When WReS4 in P-6m2 is calculated with rev-vdW-DF2, the ΔH_f is -0.67 eV atom⁻¹. When Zn5C2Te in P-62m is calculated with r2SCAN meta-GGA, the cell volume per atom is 16.5 Å3/atom. We ran GGA-PBE on berlinite aluminum phosphate in P3121 (+2% biaxial strain in the (0001) plane) and found that its strain energy is 1.843 meV per atom and its mean in-plane stress σ_∥ (positive = tensile) is 1.236 GPa. We ran r2SCAN meta-GGA on WMoP2As2 in Cm (+1% biaxial strain in the (100) plane) and found that its a-axis lattice constant is 11.41 angstrom, its unit-cell edge length b is 3.263 angstrom, its cell length c is 5.214 angstrom, its volumetric mass density is 8.411 g/cc, its ⟨d_NN⟩ is 2.363 angstrom and its minimum distance from As to its nearest neighbors is 2.291 angstrom.